DFT results

epsilon-Au3In by MACE-MPA-0 (machine-learned potential) -> bulk elastic modulus 103 GPa